First-principles data

BiGaIr2S6 (No. 11), iridium-site manganese (MnIr), atomic position 2e: 0.25, 0.25, 0.75 | HSE06 | charge-state transition level (-1/0) referenced to the VBM: 0.23 eV | charge-state transition level (-1/0) under the CBM: 1.41 eV
ZnAl2S4 (No. 227), sulfur on the zinc site (SZn) | DD-RSH-CAM | charge-state transition level (-2/-1) referenced to the VBM: 2.75 eV | charge-state transition level (-2/-1) under the CBM: 1.11 eV
Er2HfS5 (No. 62), hafnium self-interstitial (Hf_i) | r2SCAN with HSE06 band edges (remark: further charges may be stable; 4f levels left out) | charge-state transition level (+3/+4) referenced to the VBM: 0.94 eV | charge-state transition level (+3/+4) under the CBM: 1.13 eV | charge-state transition level (+2/+3) referenced to the VBM: 1.17 eV | charge-state transition level (+2/+3) under the CBM: 0.90 eV | charge-state transition level (+1/+2) referenced to the VBM: 1.60 eV | charge-state transition level (+1/+2) under the CBM: 0.48 eV
β-Ga2O3 (C2/m), In on Ga's site next to interstitial O | PBE0 (remark: the host may rearrange around In_Ga–O_i(+2)) | charge-state transition level (+1/+2) referenced to the VBM: 1.05 eV
Cu2CdGeTe3S (No. 8), hydrogen in an interstitial position (H_i) | HSE06 | charge-state transition level (0/+1) referenced to the VBM: 0.74 eV | charge-state transition level (0/+1) under the CBM: 0.02 eV
distorted perovskite SrHfS3, hafnium-site niobium (NbHf) | DD-RSH-CAM | charge-state transition level (0/+1) referenced to the VBM: 1.44 eV | charge-state transition level (0/+1) under the CBM: 1.15 eV | charge-state transition level (-1/0) referenced to the VBM: 1.88 eV | charge-state transition level (-1/0) under the CBM: 0.71 eV | charge-state transition level (-2/-1) referenced to the VBM: 2.36 eV | charge-state transition level (-2/-1) under the CBM: 0.22 eV
AgCd2AlO4 (No. 121), silver-site strontium (SrAg) | r2SCAN with HSE06 band edges | charge-state transition level (0/+1) referenced to the VBM: 1.34 eV | charge-state transition level (0/+1) under the CBM: 0.02 eV
Al4C2SeS (No. 82), carbon-site boron (BC), Wyckoff 2c, x = 0, y = 0.5, z = 0.25 | DD-RSH-CAM | charge-state transition level (+1/+2) referenced to the VBM: 0.21 eV | charge-state transition level (+1/+2) under the CBM: 2.41 eV | charge-state transition level (0/+1) referenced to the VBM: 0.78 eV | charge-state transition level (0/+1) under the CBM: 1.84 eV | charge-state transition level (-1/0) referenced to the VBM: 1.45 eV | charge-state transition level (-1/0) under the CBM: 1.17 eV
pretulite (ScPO4), scandium-site aluminum (AlSc) | r2SCAN with HSE06 band edges (remark: further charges may be stable) | charge-state transition level (0/+1) referenced to the VBM: 0.77 eV | charge-state transition level (0/+1) under the CBM: 5.93 eV
MgO (Fm-3m), Ga on Mg's site next to Sc on Mg's site | HSE06 | charge-state transition level (0/+2) referenced to the VBM: 5.13 eV | charge-state transition level (0/+2) under the CBM: 1.41 eV | charge-state transition level (-1/0) referenced to the VBM: 6.42 eV | charge-state transition level (-1/0) under the CBM: 0.12 eV
Cd4ZnS5 (R3m), interstitial S | HSE06 | charge-state transition level (+1/+2) referenced to the VBM: 0.36 eV | charge-state transition level (+1/+2) under the CBM: 1.84 eV | charge-state transition level (0/+1) referenced to the VBM: 0.53 eV | charge-state transition level (0/+1) under the CBM: 1.67 eV
AlAsO4 (P3121), Al on As's site | r2SCAN with HSE06 band edges (remark: further charges may be stable) | charge-state transition level (-2/-1) referenced to the VBM: 4.47 eV | charge-state transition level (-2/-1) under the CBM: 1.81 eV
m-ZrO2, titanium–oxygen complex (Ti_Zr–O_i) | r2SCAN | charge-state transition level (+1/+2) referenced to the VBM: 0.20 eV | charge-state transition level (0/+1) referenced to the VBM: 0.64 eV | charge-state transition level (-2/0) referenced to the VBM: 1.55 eV
SrS3 (No. 41), sulfur-site chlorine (ClS), 8b position, fractional coordinates 0.14, 0.17, 0.64 | r2SCAN+rVV10 with HSE06 band edges (remark: further charges may be stable) | charge-state transition level (-1/0) referenced to the VBM: 0.27 eV | charge-state transition level (-1/0) under the CBM: 1.75 eV
Cu2ScInO4 (P-3m1), Sc vacancy | r2SCAN with HSE06 band edges (remark: further charges may be stable) | charge-state transition level (-3/-2) referenced to the VBM: 1.20 eV | charge-state transition level (-3/-2) under the CBM: 0.91 eV
chalcopyrite AgGaS2 (No. 122), gallium-site cobalt (CoGa) | r2SCAN with HSE06 band edges | charge-state transition level (-1/0) referenced to the VBM: 0.89 eV | charge-state transition level (-1/0) under the CBM: 1.36 eV
Ba2Ge2Te5 (Pna21), Ba vacancy, site 4a at 0.18 0.06 0.48 | HSE06 (remark: further charges may be stable) | charge-state transition level (-2/-1) referenced to the VBM: 0.57 eV | charge-state transition level (-2/-1) under the CBM: 0.77 eV
sodalite-type Mg4P6N12S, hydrogen in an interstitial position (H_i) | HSE06 | charge-state transition level (-1/+1) referenced to the VBM: 3.96 eV | charge-state transition level (-1/+1) under the CBM: 2.39 eV
InSbS (No. 12), hydrogen in an interstitial position (H_i) | r2SCAN+rVV10 with HSE06 band edges | charge-state transition level (-1/+1) referenced to the VBM: 0.80 eV | charge-state transition level (-1/+1) under the CBM: 0.61 eV
Rb2YScTe4 (No. 10), yttrium on the rubidium site (YRb), atomic position 1e: 0.5, 0.5, 0 | HSE06 | charge-state transition level (+1/+2) referenced to the VBM: 1.23 eV | charge-state transition level (+1/+2) under the CBM: 0.54 eV
Ba2Bi2O7 (No. 74), hydrogen in an interstitial position (H_i) | DD-RSH-CAM | charge-state transition level (0/+1) referenced to the VBM: 2.29 eV | charge-state transition level (0/+1) under the CBM: 0.01 eV
Ga7BN8 (No. 8), nitrogen on the boron site (NB) | HSE06 | charge-state transition level (-2/-1) referenced to the VBM: 3.11 eV | charge-state transition level (-2/-1) under the CBM: 0.31 eV
ZnInAlO4 (No. 63), oxygen-site fluorine (FO), on the 8f position with (x, y, z) = (0, 0.24, 0.52) | HSE06 | charge-state transition level (0/+1) referenced to the VBM: 3.30 eV | charge-state transition level (0/+1) under the CBM: 0.03 eV
SrYF5 (No. 15), yttrium-site magnesium (MgY) | DD-RSH-CAM (remark: further charges may be stable) | charge-state transition level (-1/0) referenced to the VBM: 4.17 eV | charge-state transition level (-1/0) under the CBM: 9.01 eV
3C-SiC (No. 216), carbon–hydrogen complex (C_Si–H_i) | HSE06 | charge-state transition level (0/+1) referenced to the VBM: 1.48 eV | charge-state transition level (0/+1) under the CBM: 0.75 eV
zinc-blende CdS (No. 216), sulfur-site fluorine (FS) | DD-RSH-CAM (remark: further charges may be stable) | charge-state transition level (0/+1) referenced to the VBM: 2.66 eV | charge-state transition level (0/+1) under the CBM: 0.03 eV; vs experimental value: CdS (P63mc): defect level below the conduction band = 35.1 meV (for F, donor, S site), defect level below the conduction band = 35.1 meV (for F, donor)
HgCd2Se3 (No. 9), cadmium-site lithium (LiCd), 4a (0.0, 0.25, 0.5) | r2SCAN+rVV10 with HSE06 band edges | charge-state transition level (-1/0) referenced to the VBM: 0.04 eV | charge-state transition level (-1/0) under the CBM: 0.90 eV
Cu2O (No. 224), hydrogen in an interstitial position (H_i) | r2SCAN (remark: the host may rearrange around H_i(-1)) | charge-state transition level (-1/0) referenced to the VBM: 0.84 eV
chalcopyrite ZnSnP2 (No. 122), phosphorus vacancy defect (VP) | HSE06 | charge-state transition level (0/+1) referenced to the VBM: 0.59 eV | charge-state transition level (0/+1) under the CBM: 1.09 eV | charge-state transition level (-1/0) referenced to the VBM: 0.97 eV | charge-state transition level (-1/0) under the CBM: 0.70 eV
chalcopyrite AgInTe2, indium on the silver site (InAg) | r2SCAN+rVV10 with HSE06 band edges (remark: further charges may be stable) | charge-state transition level (0/+2) referenced to the VBM: 0.81 eV | charge-state transition level (0/+2) under the CBM: 0.18 eV
θ-Al2O3, hydrogen in an interstitial position (H_i) | r2SCAN | charge-state transition level (-1/+1) referenced to the VBM: 3.46 eV
Ba2InSbO6 (Fm-3m), Si on Sb's site | HSE06 | charge-state transition level (-1/0) referenced to the VBM: 1.15 eV | charge-state transition level (-1/0) under the CBM: 1.47 eV